When the (100) surface of GaAl [C2/m] (18.9 Å thin film) is calculated with PET-OMAD-S (machine-learned potential), the surface energy is 0.7 J/m². When the (111) surface of Cu (8.4 Å thin film) is calculated with SevenNet-0 (machine-learned potential), the surface energy is 1.3 J/m². In experiments on Cu (Fm-3m), the mean surface energy is 1.65 J/m² (solid-vapor). We ran MACE-MPA-0 (machine-learned potential) on the (010) surface of NiCu5 [Cmmm] (5.3 Å thin film) and found that its surface energy is 1.4 J/m². We ran GGA-PBE on the (111) surface of L12 FeNi3 [Pm-3m] (6.0 Å thin film) (remark: doubtful: it includes the strain energy of another functional's geometry) and found that its surface energy is 2.0 J/m². We ran r²SCAN on the (11-20) surface of AgCoNiAl3 [P3m1] (4.2 Å film) (remark: doubtful: it includes the strain energy of another functional's geometry) and found that its surface energy is 1.5 J/m². We ran SevenNet-0 (machine-learned potential) on the (100) surface of MnFe6 [C2/m] (13.3 Å film) and found that its surface energy is 1.8 J/m². When the (001) surface of bcc Fe [Im-3m] (8.5 Å thin film) is calculated with DFT-LDA (remark: doubtful: it includes the strain energy of another functional's geometry), the surface energy is 3.5 J/m². As measured, Fe (α (bcc), Im-3m) has a mean surface energy of 2.2 J/m². We ran MACE-MPA-0 (machine-learned potential) on the (100) surface of GeSiO4 [P-421m] (8.6 Å film) and found that its surface energy is 1.0 J/m². We ran PET-OMAD-S (machine-learned potential) on the (001) surface of Hf5Te4 [I4/m] (7.6 Å thin film) and found that its surface energy is 1.2 J/m². We ran GGA-PBE on the (100) surface of PdNi5 [C2/m] (15.1 Å film) (remark: doubtful: it includes the strain energy of another functional's geometry) and found that its surface energy is 2.4 J/m². When the (0001) surface of Mo3TlTe3 [P6_3/m] (9.1 Å thin film) is calculated with GGA-PBEsol, the surface energy is 0.9 J/m². When the (010) surface of Ga2AlPAs2 [Imm2] (8.0 Å film) is calculated with GGA-PBE, the surface energy is 0.7 J/m². We ran rigid-ion Morse (force field) on the (110) surface of NiO [Fm-3m] (7.3 Å film) (remark: not the ground state) and found that its surface energy is 2.1 J/m². When the (010) surface of Fe3Co2Ni [Cmmm] (5.8 Å thin film) is calculated with MEAM (force field), the surface energy is 2.3 J/m². We ran rigid-ion Morse (force field) on the (001) surface of α-cristobalite SiO2 [P41212] (8.9 Å film) and found that its surface energy is 2.3 J/m². In the lab, SiO2 (amorphous) shows a mean surface energy of 0.26 J/m² (296 K, total surface energy, anhydrous, heat of solution). When the (001) surface of Al2Cu [P2/m] (6.6 Å thin film) is calculated with EAM (force field), the surface energy is 1.3 J/m². We ran PET-OMat-S (machine-learned potential) on the (001) surface of FeCo2Se4 [C2/m] (5.4 Å thin film) and found that its surface energy is 0.6 J/m². When the (100) surface of Ni2GaSb [Pmn2_1] (5.5 Å thin film) is calculated with PET-OMat-S (machine-learned potential), the surface energy is 1.1 J/m². We ran MACE-MPA-0 (machine-learned potential) on the (010) surface of NaLaNi2O4 [Amm2] (9.1 Å thin film) and found that its surface energy is 0.7 J/m². We ran DFT-LDA on the (001) surface of monoclinic LaTaO4 [P2_1/c] (7.6 Å thin film) and found that its surface energy is 1.1 J/m². When the (110) surface of Ta [Im-3m] (4.6 Å thin film) is calculated with GGA-PBEsol, the surface energy is 2.6 J/m². In the lab, Ta (Im-3m) shows a mean surface energy of 2.5 J/m² (solid at melting point). When the (11-20) surface of K4ZnP2 [R-3m] (13.9 Å thin film) is calculated with r²SCAN, the surface energy is 0.3 J/m². We ran AM05 on the (0001) surface of Zr3Al [P6_3/mmc] (5.0 Å thin film) and found that its surface energy is 1.9 J/m². When the (010) surface of MnP-type PdGe [Pnma] (8.9 Å thin film) is calculated with GGA-PBEsol, the surface energy is 1.4 J/m².